{"compound": "tetragonal Sr2ZnGa3Al4", "space_group": "P-4m2, no. 115", "method": "r²SCAN", "C11 [GPa]": 97.9, "C12 [GPa]": 43.3, "C13 [GPa]": 33.0, "C33 [GPa]": 129, "C44 [GPa]": 33.4, "C66 [GPa]": 38.8}
{"compound": "Mg2Pd3Ag", "space_group": "P-3m1", "method": "r²SCAN", "remark": "elastically unstable", "C11 [GPa]": 180, "C12 [GPa]": 102, "C13 [GPa]": 68.6, "C33 [GPa]": 216, "C44 [GPa]": 18.5, "C14 [GPa]": -38.0}
{"compound": "orthorhombic LiMnF4·H2O", "space_group": "Pnma, no. 62", "method": "r²SCAN+U", "C44 [GPa]": 34.2, "C55 [GPa]": 45.4, "C66 [GPa]": 23.2}
{"compound": "tetragonal LaRh2As2", "space_group": "P4/nmm, no. 129", "method": "r²SCAN", "C11 [GPa]": 206, "C12 [GPa]": 88.8, "C13 [GPa]": 119, "C33 [GPa]": 214, "C44 [GPa]": 66.8, "C66 [GPa]": 35.1}
{"compound": "YAuGa2", "space_group": "Cmcm", "method": "r²SCAN", "C44 [GPa]": 31.6, "C55 [GPa]": 68.9, "C66 [GPa]": 35.1}
{"compound": "monoclinic CaInSn2Te4", "space_group": "P2/m, no. 10", "method": "r²SCAN+rVV10", "C46 [GPa]": 12.1}
{"compound": "monoclinic Fe7Ni3", "space_group": "C2/m, no. 12", "method": "r²SCAN", "C46 [GPa]": -2.5}
{"compound": "monoclinic SnBF4", "space_group": "P21/c, no. 14", "method": "r²SCAN", "remark": "elastically unstable", "C44 [GPa]": -4.1, "C55 [GPa]": 11.0, "C66 [GPa]": 14.9, "C15 [GPa]": -3.7, "C25 [GPa]": 6.7, "C35 [GPa]": -3.8}